DFT results

compound  symmetry  system  functional  remark  result
amorphous In-Ga-Zn oxide (In:Ga:Zn = 1:2:1)  -  O atom (bonded to 1 In and 2 Ga; 2.95 Å from the defect) at an O vacancy holding one H (charge -1; as H on metal; the missing O was bonded to 3 In and 1 Ga; nearest metals Ga at 2.3 Å, In at 2.3 Å, In at 2.4 Å, In at 2.5 Å and Zn at 3.1 Å)  LAK on r²SCAN geometries  such values missed their lab check; a learned potential made the glass; it may ionize in a larger cell; metals trap two of the electrons, and in HSE06 such forms are almost never as stable as charge +1; includes a lasting rearrangement of the glass  ¹⁷O quadrupole coupling C_Q (eQV_zz/h) 4.75 MHz
bare (010) surface of NiSi (space group Pnma, b < a and b < c)  -  surface Si atom (bonded to 4 Ni and Si, and to F of the adsorbate; 0.1 Å above the adsorbate-free surface's top heavy atom; one of 2 alike) beside reacted octafluorocyclobutane (split into C4F6 (with no bond to the surface) and 2 × F (on Si)), coverage 0.89 × 10¹⁴ cm⁻²  r²SCAN ΔSCF on r²SCAN+rVV10 geometries  its lab check passed, but had no case like this; the thin slab distorts; the surface is metastable, as it has a lower form; other products may be lower  Fermi-referenced Si 2p3/2 XPS binding energy calibrated to a single measured peak 100.04 eV; Si 2p3/2 CLS relative to the substrate component 0.47 eV; Si 2p3/2 BE shift from the substrate line (initial-state part only) 0.18 eV; Si 2p3/2 core-level shift from the substrate line (final-state part only) 0.29 eV
reaction Ru(CH2CHCHCH2)(PhEt)* → Ru(CH2CHCHCH)(PhEt)* + H* on Ru(0001) precovered with 0.6 PhEt per nm²  -  1.59 nm² cell, PhEt: ethylbenzene  RPBE//rev-vdW-DF2  -  E<sub>TS</sub> − E(gas-phase reactant) 0.82 eV
chlorine-covered silicon (110) surface  -  reaction SiCl2(g) + Cl* → SiCl3* (insertion in a surface bond) at a surface Si atom, 1.25 nm² surface cell  transition-state theory on ωB97M-V//r²SCAN+rVV10 with a CCSD(T) cluster correction  not checked against measurements; includes the strain of a crowded layer  log10 of the reaction rate per free site in s⁻¹ from the gas at 1 Torr and 400 °C -7.7; log10 of the reaction rate per free site in s⁻¹ from the gas at 1 Torr and 600 °C -5.7; log10 of the reaction rate per free site in s⁻¹ from the gas at 1 Torr and 800 °C -4.3; log10 of the reaction rate per free site in s⁻¹ from the gas at 1 Torr and 1000 °C -3.4; log k (base 10, s⁻¹) referenced to the adsorbed state, T = 400 °C 0.6; log k (base 10, s⁻¹) referenced to the adsorbed state, T = 600 °C 3.0
clean W(110)  -  tetrakis(dimethylamido)zirconium adsorbed on a full inhibitor layer of aniline (bound by aniline → C6H6N* + ½ H2; 2.0 per nm²), 1.48 nm² periodic slab, gas held at 10 Pa  transition-state theory on optB88-vdW//r²SCAN+rVV10  not checked against measurements; its electronic state is in doubt; with estimated vibrations  log10 of the equilibrium fractional coverage by the intact molecule at 250 °C, ignoring reactions -5.0
gaseous Ru(CO)3(py)  -  name: tricarbonyl(pyridine)ruthenium  r²SCAN-D4//ωB97X-D3(BJ)  not checked against measurements  IE_v 7.44 eV; AIE 6.66 eV; vertical electron affinity 0.92 eV; EA (adiabatic) 1.30 eV; vertical detachment energy (VDE) of the anion 1.42 eV
wurtzite GaN with In on 16.7% of the cation sites  -  stress-free, one quasi-random Ga40In8N48 cell  LDA  the same calculation in r2SCAN+rVV10 missed its lab check  high-frequency relative permittivity ε<sub>∞</sub> perpendicular to c 6.05; out-of-plane optical dielectric constant (parallel to c) 6.24
rock-salt zirconium nitride  -  diffusion of the Ta<sub>Zr</sub>-V<sub>Zr</sub> complex, path: the lowest for long-range travel  r²SCAN  a rival form or path lies close; not checked against measurements  volume of migration, defined as +∂E<sub>m</sub>/∂p 9.2 Å3; rate of change of the diffusion barrier with equibiaxial tensile strain in the (001) plane, lowest value over orientations -366 meV/%; dE_m/dε for in-plane biaxial strain, (001) plane (ε > 0 in tension, max. over orientations) -174 meV/%; min. dE_m/dε over orientations (uniaxial stress ∥ [100], tensile ε > 0) -151 meV/%; highest change in migration barrier per unit tensile strain over all orientations, uniaxial stress along [100] 8 meV/%
InGaZnO<sub>4</sub> (amorphous, quench rate = 3 K/ps)  -  O atom (bonded to 1 In and 2 Ga; to 1 In, 2 Ga and 1 Zn without the defect; 3.37 Å from the defect) at interstitial H (charge -1; as H on metal; nearest metals Zn at 1.7 Å, In at 1.8 Å, In at 2.8 Å, Ga at 3.3 Å and Zn at 3.5 Å)  HSE06 on r²SCAN geometries  such values missed their lab check; a learned potential made the glass; usually not the lowest form at this charge  ¹⁷O quadrupole coupling C_Q (eQV_zz/h) 6.05 MHz
gas-phase reaction CoCp(CO)(N2) → CoCp(CO) + N2  -  -  ωB97M(2)//PBE0-D3(BJ)  this method missed its lab check; far from the other functionals; a ground state's spin is unsure  bond dissociation enthalpy at 298 K 170.1 kJ mol⁻¹
Ta  Im-3m  randomly placed interstitial O atoms, 3.0 per 100 lattice sites  r²SCAN on PBEsol geometries  -  DOS at E<sub>F</sub> 1.1 states/(eV atom)
aqueous cleavage of the Si-N bond of Si(SiH3)(NH2)2-NHSiH3 (a cluster model of silicon-rich nitride) by OH⁻  -  associative attack at 1 molar etchant, with 3 more water molecules included explicitly  ωB97M-V/SMD//B3LYP-D4  this method missed its lab check  Gibbs free energy of association of the separated reactants into the reactant complex at 25 °C 34.1 kJ mol⁻¹; Gibbs energy of activation Δ‡G for TS1 measured from the isolated reactants (formation of the Si-O bond, 25 °C) 49.2 kJ mol⁻¹; free energy ΔG of the reaction intermediate referenced to infinitely separated reactants (adduct, 25 °C) 20.3 kJ mol⁻¹; free energy of the second transition state (Si–N bond breaking and hydrogen transfer) with respect to the isolated reactants at 25 °C 50.5 kJ mol⁻¹; G<sub>rel</sub> of the product complex (25 °C, reference: infinitely separated reactants) -23.1 kJ mol⁻¹